{"compound": "Ni3CoZr2Ge3", "space_group": "Amm2", "system": "+1% equibiaxial strain in (001)", "method": "HSE06", "density of states within about 0.2 eV of the Fermi level [states/eV per atom]": 0.428, "energy relative to the unstrained cell [meV/atom]": 3.077, "mean in-plane stress, positive in tension [GPa]": 3.472}